adsorbate-free Ru(0001) compared to AlN(0001) with its top-layer Al atoms fully covered by NH2 and NH3 in a 3:1 ratio, initial uptake of bis(2,4-dimethylpentadienyl)ruthenium with no inhibitor, precursor at 10 Pa by transition-state theory on r2SCAN+rVV10 (no better than guessing on published processes) (remark: this method missed its lab check on sticking probabilities; first steps on ideal surfaces, not a film's selectivity; this approach missed its lab check on selectivity; uptake on AlN is rough; uptake on Ru(0001) may be too high) => log10 uptake rate on Ru(0001) minus log10 uptake rate on AlN at 150 °C 29.2, log10 uptake rate on Ru(0001) minus log10 uptake rate on AlN at 250 °C 24.6, log10 uptake rate on Ru(0001) minus log10 uptake rate on AlN at 350 °C 21.3